compound & space group & system & functional & shear modulus (Hill average) [GPa] & Young's modulus (Hill average) [GPa] & elastic constant C11 [GPa] & elastic constant C12 [GPa] & elastic constant C13 [GPa] & elastic constant C33 [GPa] \\
\hline
Pb$_3$Nb$_2$TiO$_9$ & P-3m1 & lattice fixed to that of Ba$_3$Nb$_2$TiO$_9$ & MACE-MPA-0 (machine-learned potential) & 49.75 & 133.3 & 209.1 & 105.7 & 106.8 & 196.5 \\
CuCdHgGaSe$_4$ & I-4 & - & PET-OMAD-S (machine-learned potential) & 19.94 & 53.65 & 72.05 & 48.74 & 50.47 & 76.53 \\